* Hf4ZrTiSn2 (I4/mmm): r²SCAN density 10.73 g/cm³, mean distance to the nearest neighbour 3.097 Å, lattice constant a 6.222 Å, lattice constant c 8.721 Å, mean distance from Zr to its 12 nearest neighbours 3.102 Å, mean distance from Hf to its 12 nearest neighbours 3.102 Å
* V₂WC₂Si (P6₃/mmc, no. 194): GGA-PBEsol density 8.575 g/cm³, mean distance to the nearest neighbour 2.131 Å, lattice constant a 2.978 Å, lattice constant c 17.03 Å, mean distance from the V site to its 3 nearest neighbours 2.016 Å